Computed values

Task: estimate the rev-vdW-DF2 result for free-standing MoSi2N4 monolayer with an Mo adatom (remark: not checked against measurements).
Answer: binding energy of the free neutral atom to the sheet (positive if bound) 0.27 eV

Q: What does rev-vdW-DF2 give for W/2H-WSe2 (adatom on a free-standing monolayer, εxx = εyy = +4%) (remark: the adatom has sunk in, nearly as a split interstitial; the same atoms are lower as another defect; not checked against measurements)?
A: The binding energy of the free neutral atom to the sheet (positive if bound) is 3.60 eV.

Task: estimate the DFT-HSE06 result for an adatom of Ga on free-standing monolayer 2H-MoS2 (remark: depends on the cell's size; not checked against measurements).
Answer: binding energy of the free neutral atom to the sheet (positive if bound) 1.14 eV

Task: estimate the DFT-HSE06 result for intralayer Mn interstitial in free-standing monolayer 2H-MoTe2 (remark: not checked against measurements).
Answer: binding energy of the free neutral atom to the sheet (positive if bound) 1.07 eV

Q: What does DFT-HSE06 give for free-standing GaSe monolayer with an K adatom (remark: depends on the cell's size; not checked against measurements)?
A: The binding energy of the free neutral atom to the sheet (positive if bound) is 0.95 eV.